Simulation summary

Al4 As3 Ga2 N3 [P3m1] | r²SCAN+D3(BJ) | density of states within about 0.4 eV of the Fermi energy 0.078 states/eV per atom
Cu1 Ge8 Hf4 Ni3 [I-42m], on the lattice of Hf4CuAg3Ge8 | r²SCAN | density of states within about 0.4 eV of the Fermi energy 0.599 states/eV per atom
Al1 B4 Ga1 [Fddd] | r²SCAN | density of states within about 0.4 eV of the Fermi energy 0.130 states/eV per atom | ΔE vs. Immm order 3.448 meV/atom
Ge1 Rh2 Si1 Sr1 [Cm] | PBEsol | density of states within about 0.4 eV of the Fermi energy 0.351 states/eV per atom
Ta2 Ti1 W8 [C2/m] | SOGGA11 | density of states within about 0.4 eV of the Fermi energy 0.547 states/eV per atom
Al2 Co1 [Fddd], on the lattice of CoCd2 | PBEsol | density of states within about 0.4 eV of the Fermi energy 0.838 states/eV per atom | spin polarisation in the vicinity of the Fermi level -26.86 % | maximum site-projected spin moment 0.308 Bohr magnetons
Ba2InTe4 [P21/m], +3% biaxial strain in the (001) plane, other dimensions held | r²SCAN | density of states within about 0.4 eV of the Fermi energy 0.101 states/eV per atom | strain energy E_s 12.77 meV/atom | average in-plane normal stress (+ tensile, − compressive) 1.706 GPa
TiNb15 [Pm-3m], +2.4% biaxial strain in the (110) plane | HISS | density of states within about 0.4 eV of the Fermi energy 1.097 states/eV per atom | strain energy E_s 1.407 meV/atom | average in-plane normal stress (+ tensile, − compressive) 0.479 GPa
Hf2 S1 Se7 Ti2 [P3m1] | r²SCAN+rVV10 | density of states within about 0.4 eV of the Fermi energy 0.194 states/eV per atom
Ag1 Cu2 Ga1 Te4 [Fmm2] | HSE06 | density of states within about 0.4 eV of the Fermi energy 0.482 states/eV per atom
La1 O4 Y2 [Cmcm], -1.5% biaxial strain in the (001) plane | HSE06 (remark: doubtful: the average over energy may be far from the value at the Fermi level itself, and can even change the other way) | density of states within about 0.4 eV of the Fermi energy 0.121 states/eV per atom
Al1 Ni1 [Pmmn] | PBEsol | density of states within about 0.4 eV of the Fermi energy 0.452 states/eV per atom | E − E(CsCl-type) 65.28 meV/atom
Pt1 Ru1 Ti1 Zn1 [F-43m] | r²SCAN | density of states within about 0.4 eV of the Fermi energy 0.181 states/eV per atom
CoPd3Pt3 [R3m], spins ferromagnetic | BEEF-vdW | density of states within about 0.4 eV of the Fermi energy 1.378 states/eV per atom | spin polarisation in the vicinity of the Fermi level -18.25 % | maximum site-projected spin moment 1.979 Bohr magnetons
Cu4 Hf1 Si8 Ti2 Zr1 [I4mm], +4.5% shear strain between [110] and [001] | MVS | density of states within about 0.4 eV of the Fermi energy 0.384 states/eV per atom
ScPd3 [Pm-3m], on the lattice of CmPd3 | PBEsol (remark: doubtful) | density of states within about 0.4 eV of the Fermi energy 0.758 states/eV per atom